{"compound": "O33 Ta13", "space_group": "C2/m, monoclinic", "method": "r2SCAN", "calculated density [g/cm3]": 7.22, "formation energy with respect to competing phases [meV atom⁻¹]": 30, "cohesive energy [eV atom⁻¹]": 7.31, "density of states at the Fermi level [per eV per atom]": 0.11}
{"compound": "As16 Be1 Ca7 Mn16", "space_group": "Pm, monoclinic", "method": "r2SCAN", "calculated density [g/cm3]": 4.69, "formation energy with respect to competing phases [meV atom⁻¹]": 24, "cohesive energy [eV atom⁻¹]": 3.73}
{"compound": "(H3O)6Sn2SbCl18·24H2O", "space_group": "P-1, triclinic", "system": "no spin", "method": "r²SCAN+rVV10", "calculated density [g/cm3]": 1.99, "cohesive energy [eV atom⁻¹]": 3.41, "density of states at the Fermi level [per eV per atom]": 0.095}
{"compound": "B4 C32 Rb3", "space_group": "P2/m, monoclinic", "method": "r2SCAN", "calculated density [g/cm3]": 1.99, "formation energy with respect to competing phases [meV atom⁻¹]": 21, "cohesive energy [eV atom⁻¹]": 7.01, "density of states at the Fermi level [per eV per atom]": 0.08}
{"compound": "TiNiSb", "space_group": "F-43m", "method": "r2SCAN", "calculated density [g/cm3]": 7.31, "formation energy with respect to competing phases [meV atom⁻¹]": 53, "cohesive energy [eV atom⁻¹]": 4.50, "density of states at the Fermi level [per eV per atom]": 0.73}
{"compound": "Ge2 Si1 V1 W4", "space_group": "I4/mcm, tetragonal", "method": "PBEsol", "calculated density [g/cm3]": 13.99, "formation energy with respect to competing phases [meV atom⁻¹]": 45, "density of states at the Fermi level [per eV per atom]": 0.49}
{"compound": "Ni2 U1 Zn3", "space_group": "Imm2, orthorhombic", "method": "r2SCAN", "calculated density [g/cm3]": 10.19, "formation energy with respect to competing phases [meV atom⁻¹]": 63, "cohesive energy [eV atom⁻¹]": 3.37, "density of states at the Fermi level [per eV per atom]": 0.20}
{"compound": "Ni3 O4", "space_group": "Cmmm, orthorhombic", "method": "r2SCAN", "calculated density [g/cm3]": 5.84, "formation energy with respect to competing phases [meV atom⁻¹]": 10, "cohesive energy [eV atom⁻¹]": 4.73}
{"compound": "Be3 N3 Ta1", "space_group": "P63/mmc, hexagonal", "method": "r2SCAN", "calculated density [g/cm3]": 7.52, "formation energy with respect to competing phases [meV atom⁻¹]": 174, "cohesive energy [eV atom⁻¹]": 5.90}
{"compound": "Zn2Fe7O12", "space_group": "I41/amd", "method": "r²SCAN+U", "calculated density [g/cm3]": 5.21, "formation energy with respect to competing phases [meV atom⁻¹]": 6}
{"compound": "In3 Pd4 Zn1", "space_group": "P4/mmm, tetragonal", "method": "r2SCAN", "calculated density [g/cm3]": 10.43, "formation energy with respect to competing phases [meV atom⁻¹]": 22, "cohesive energy [eV atom⁻¹]": 3.68, "density of states at the Fermi level [per eV per atom]": 0.33}
{"compound": "Nb6 O11 Si2", "space_group": "R-3m, rhombohedral", "method": "r2SCAN", "calculated density [g/cm3]": 5.20, "formation energy with respect to competing phases [meV atom⁻¹]": 103, "cohesive energy [eV atom⁻¹]": 6.64}